First-principles data

NiGaAm₃S₇ (P6₃, no. 173) was studied in r2SCAN, where its Am 5f PDOS per atom integrated over occupied states equals 6.4, its normalized first moment of the occupied Am 5f projected density of states about the VBM equals -0.83 eV, its S 3p PDOS per atom integrated over occupied states equals 4.6 and its normalized first moment of the occupied S 3p projected density of states about the VBM equals -2.79 eV.

Within r2SCAN+rVV10, Au₃In₂Bi₂ (C2/m, no. 12) is found to have an Au 5d PDOS per atom integrated over occupied states of 9.6, a barycentre of the filled part of the Au 5d band referenced to the Fermi energy of -4.92 eV, an In 5s PDOS per atom integrated over occupied states of 1.5, a barycentre of the filled part of the In 5s band referenced to the Fermi energy of -4.96 eV, an In 5p PDOS per atom integrated over occupied states of 1.9 and a barycentre of the filled part of the In 5p band referenced to the Fermi energy of -3.70 eV.

Pd₂Bi₅ (C2/c, no. 15) was studied in r2SCAN+rVV10, where its Pd 4d PDOS per atom integrated over occupied states equals 9.3, its barycentre of the filled part of the Pd 4d band referenced to the Fermi energy equals -3.33 eV, its Bi 6s PDOS per atom integrated over occupied states equals 1.9, its barycentre of the filled part of the Bi 6s band referenced to the Fermi energy equals -10.92 eV, its Bi 6p PDOS per atom integrated over occupied states equals 3.0 and its barycentre of the filled part of the Bi 6p band referenced to the Fermi energy equals -3.16 eV.

Within r2SCAN, La₆Al₂Sn (Immm, no. 71) is found to have a La 5d PDOS per atom integrated over occupied states of 2.1, a barycentre of the filled part of the La 5d band referenced to the Fermi energy of -1.14 eV, a La 4f PDOS per atom integrated over occupied states of 0.1, a barycentre of the filled part of the La 4f band referenced to the Fermi energy of -0.79 eV, an Al 3p PDOS per atom integrated over occupied states of 2.1 and a barycentre of the filled part of the Al 3p band referenced to the Fermi energy of -1.21 eV.